Computed values

Within HSE06 hybrid DFT, LaRh6In5 (space group Cmmm) is found to have a N(E) within ~0.4 eV of E_F of 0.279 states/eV per atom. the PbO2(001) surface (space group Pnnm) (film 8.5 angstroms in thickness) was studied in HSEsol+SOC, where its calculated electronic band gap equals 1.02 eV. As measured, bulk PbO2 (β, P42/mnm) has an optical gap of 1.7 eV. Within HSE12s, WO2 (space group Fm-3m) is found to have a N(E) within ~0.2 eV of E_F of 1.477 states/eV per atom and an average Fermi velocity of 2.108 10⁵ m/s. Within optB88-vdW, Cu substituting for Sn (7-fold site) in Ru3Sn7 (space group Im-3m) (on 1 of 28 sublattice sites) (remark: doubtful: it includes the strain energy of another functional's geometry) is found to have a substitutional energy of 1.77 eV.